Simulation summary

## PbTaAsO6 [P312]
GGA-PBE results
electron effective mass: 0.52 m_e